Calculated properties

Within DFT-r2SCAN, ThPS [P4/nmm, tetragonal] (remark: doubtful: the cells may differ in a second way, such as a distortion that only some of them made, so their differences needn't come from the stated change) is found to have an average DOS within approximately ±0.4 eV of the Fermi level of 0.302 states/eV per atom.

Within PET-OMat-S (machine-learned potential), ZnBiHf [Pmmn, orthorhombic] (SL with (m, n) = (2, 2)) is found to have a heat of formation of 0.0 eV atom⁻¹.

Within DFT-PBE, MoHfN2 [P-3m1, trigonal] is found to have an average DOS within approximately ±0.4 eV of the Fermi level of 0.342 states/eV per atom.

Within DFT-PBE, TaMoW6 [R-3m] (1 + 1 superlattice) is found to have a heat of formation of -0.1 eV atom⁻¹.

Within DFT-PBE, ordered GaAs0.25P0.25Sb0.5 [P-4m2, tetragonal] (SL with (m, n) = (1, 1)) is found to have an incompressibility of 54 GPa.

Ti2Hf2CN [I-4m2, tetragonal] (SL with (m, n) = (1, 1)) was studied in DFT-r2SCAN, where its average DOS within approximately ±0.4 eV of the Fermi level equals 0.479 states/eV per atom.

ordered WGe0.25Si1.75 [Imm2, orthorhombic] was studied in DFT-PBEsol, where its heat of formation equals -0.4 eV atom⁻¹.

MnFeW2Si4 [Pmc21] (2 + 2 superlattice) was studied in RPBE, where its average DOS within approximately ±0.4 eV of the Fermi level equals 0.597 states/eV per atom, its spin polarisation in the vicinity of the Fermi level equals -2.31 % and its highest spin moment of any atom equals 1.198 Bohr magnetons.

Within DFT-PBEsol, NaCl-type barium telluride is found to have a hole eff. mass (directional harmonic avg.) of 0.350 mₑ.

Within DFT-PBE, Cd2AsCl [P3m1, trigonal] is found to have a volume per atom of 32 Å³ per atom.

Within SevenNet-l3i5 (machine-learned potential), Mg2PI [R3m, rhombohedral] is found to have a heat of formation of -0.7 eV atom⁻¹.

Within SCAN, KNbO3 (potassium niobate) [P4mm, tetragonal] (remark: doubtful) is found to have a hole eff. mass (directional harmonic avg.) of 1.528 mₑ.

Within DFT-PBE, ordered Cs0.25K0.25Na0.5Au [Pmmm, orthorhombic] (SL with (m, n) = (3, 3)) is found to have an average distance from K to its 14 nearest neighbors of 3.669 Å.

Within DFT-PBE, ordered CsSnI0.5Br0.5Cl2 [P4/mmm, tetragonal] (SL with (m, n) = (1, 1)) is found to have a hole eff. mass (directional harmonic avg.) of 0.086 mₑ.

ordered AlSb0.5As0.5 [P-4m2, tetragonal] (SL with (m, n) = (2, 2)) was studied in PET-OMAD-S+D3(BJ) (machine-learned potential), where its heat of formation equals -0.2 eV atom⁻¹.

MoTiS4 [P-6m2, hexagonal] was studied in DFT-PBE, where its calculated Eg equals 0.0 eV.